formula	space group	observed	theory	result
Ta2W5Mo	Pbam	-	DFT (r2SCAN)	imaginary part of the interband dielectric function at 3 eV 21; imaginary part of the interband dielectric function at 5 eV 21
BaGe2S5	No. 227	density 3.48 g/cm³ (cubic)	r2SCAN+rVV10	shear modulus 16.0 GPa; Young's modulus 41.6 GPa; ν 0.30; ρ_calc 3.53 g/cc; incompressibility K 33.9 GPa; universal elastic anisotropy (A_U) 0.49
Sr2Ir3CuSn4 intermetallic	No. 115	-	DFT (r2SCAN)	reflectance at 450 nm 49 %; reflectance at 550 nm 53 %; reflectance at 633 nm 57 %; reflectance at 650 nm 59 %
La2NiSnN (lanthanum nickel tin nitride)	No. 11	-	DFT (r2SCAN)	formation enthalpy -0.98 eV/atom